DFT results

r2SCAN meta-GGA run on Ta2Nb5Ru (Pbam) finished: principal EFG component Vzz at the Ta site = 5.14 ×10²¹ V/m², η of the EFG at Ta = 0.02, magnitude of CQ(Ta) = 394 MHz, highest zero-field quadrupole resonance frequency of the Ta nuclei = 84.4 MHz, principal EFG component Vzz at the Ru site = 7.54 ×10²¹ V/m², η of the EFG at Ru = 0.07
r2SCAN meta-GGA run on Li5AgS3 (C2/c) finished: nearest-neighbour bond length d(Li–S) = 2.44 angstrom, nearest-neighbour bond length d(Ag–S) = 2.55 angstrom
r2SCAN meta-GGA run on CeAuAl (Pnma) finished: size of the spin moment per cerium atom with spin-orbit interaction included = 0.97 Bohr magnetons, net spin magnetic moment including spin–orbit interaction = 1.15 μB per formula unit
r2SCAN+rVV10 run on Rb3LaCl6 (R-3) finished: average volume per atom = 37 A^3/atom